Calculated properties

crystal  symmetry  theory  remark  result
Nb4SiTe4  Pbam  r2SCAN+rVV10  -  shear modulus 19.6 GPa; Young's modulus 48.4 GPa; Poisson ratio 0.23; density 6.39 g/cm³; hydrostatic bulk modulus 21.9 GPa; universal anisotropy index 4.5
MgNb2O4  Pbcm  r2SCAN shifted to the HSE06 gap  -  refractive index at 589 nm (along a) 3.47; refractive index at 589 nm (along b) 2.16; refractive index at 589 nm (along c) 3.46
YScPdGa  Amm2  r2SCAN  -  theoretical band gap 0.00 eV
Ca2MgCu3Sn4  P-4m2  r2SCAN  -  elastic constant (C11) 84.9 GPa; elastic constant (C12) 43.7 GPa; elastic constant (C13) 55.7 GPa; elastic constant (C33) 97.7 GPa; elastic constant (C44) 29.3 GPa; elastic constant (C66) 34.8 GPa
Sc8SnSb5  I-4  r2SCAN  -  shear modulus 38.7 GPa; Young's modulus 99.2 GPa; Poisson ratio 0.28; density 5.45 g/cm³; hydrostatic bulk modulus 76.2 GPa; universal anisotropy index 0.08
SrLaAg10  Pmmm  r2SCAN  -  electrons per atom (filled shells, La 5d) 2.2; band centre from the Fermi level (filled shells, La 5d) -2.25 eV; electrons per atom (filled shells, La 4f) 0.1; band centre from the Fermi level (filled shells, La 4f) -2.40 eV; electrons per atom (filled shells, Ag 4d) 9.9; band centre from the Fermi level (filled shells, Ag 4d) -4.93 eV
Pt2CuAu  R-3m  r2SCAN  -  states at Fermi level with spin-orbit coupling 0.46 per eV per atom
FeGa2S4  I-4  r2SCAN  -  electrons per atom (filled shells, Fe 3d) 6.3; band centre from the valence band top (filled shells, Fe 3d) -3.17 eV; electrons per atom (filled shells, Ga 4s) 1.0; band centre from the valence band top (filled shells, Ga 4s) -8.59 eV; electrons per atom (filled shells, Ga 4p) 1.7; electrons per atom (filled shells, S 3p) 4.7
Mo3Zn3N  Fd-3m  r2SCAN  -  field gradient Vzz (Mo) 3.50 ×10²¹ V/m²; field gradient's asymmetry (Mo) 0.44; quadrupole coupling size (Mo) 1.86 MHz; highest NQR line (Mo) 0.539 MHz; field gradient Vzz (N) 0.23 ×10²¹ V/m²; field gradient's asymmetry (N) 0.00
MgPd2Al2  P4/mbm  r2SCAN  -  absorption of a small sphere in water (400 to 700 nm) 15 μm²/μm³; absorption of a small sphere in water (700 to 1350 nm) 7.1 μm²/μm³
YMgScS4  Imma  r2SCAN  -  mean electron effective mass 0.61 m_e
La3PtO7  Cmcm  r2SCAN  -  states at Fermi level with spin-orbit coupling 0.52 per eV per atom; cohesive energy with spin-orbit coupling 6.09 eV/atom
Ba2(O2)F2  C2/m  r2SCAN  -  gap slope with pressure 17.9 meV/GPa; theoretical gap slope with log volume -1.21 eV; theoretical least direct gap slope with log volume -1.21 eV; hydrostatic bulk modulus 67.4 GPa
C12H18O4  Cc  r2SCAN+rVV10  -  elastic constant (C44) 4.9 GPa; elastic constant (C55) 7.8 GPa; elastic constant (C66) 7.1 GPa; elastic constant (C15) -0.8 GPa; elastic constant (C25) -2.5 GPa; elastic constant (C35) 0.7 GPa
Pb3P4O13  P-1  r2SCAN shifted to the HSE06 gap  -  refractive index at 589 nm (nearly perpendicular to the ac plane) 1.85; refractive index at 589 nm (at 21° from a) 1.86; refractive index at 589 nm (at 36° from c) 1.87
C11H11F3O4  C2  r2SCAN+rVV10  -  nearest neighbours (H–O) 0.98 Å; nearest neighbours (C–H) 1.08 Å; nearest neighbours (C–F) 1.34 Å; nearest neighbours (C–C) 1.38 Å; nearest neighbours (C–O) 1.41 Å
Ni5InSb  P4/mmm  r2SCAN  -  interband ε2 (3 eV) 8.3; interband ε2 (5 eV) 7.0
V4GeC2  R-3m  r2SCAN  -  reflectance (450 nm) 50 %; reflectance (550 nm) 56 %; reflectance (633 nm) 61 %; reflectance (650 nm) 61 %
ZrMn2Pd8  C2/m  r2SCAN  -  formation energy -0.53 eV/atom
Cu2PdIn  F-43m  r2SCAN  -  volume 14.7 Å³/atom
Mg8SnBi2  C2/m  r2SCAN  -  permittivity at 633 nm (ε1) -11; permittivity at 633 nm (ε2) 30
Ho4Ir7Ge6  Im-3m  r2SCAN  metallic, and in good metals electrons carry most of the heat  electronic thermal conductivity by Wiedemann Franz at 300 K 18 W/(m K); bulk over shear modulus 1.64; longitudinal sound speed 4.77 km/s; transverse sound speed 2.77 km/s; mean sound speed 3.07 km/s; Debye temperature 356 K; minimum lattice thermal conductivity 0.87 W/(m K)
TlLu(CO3)2  C2/c  r2SCAN  -  bulk modulus 49 GPa
NaCl-type NaH  -  r2SCAN  -  mean Bader basin volume (Na) 9.8 Å³; mean Bader basin volume (H) 17.8 Å³